crystal, symmetry, method, phonon-limited resistivity at 300 K [μΩ cm]
Ca4Ni, Pm-3m, r²SCAN, 11.6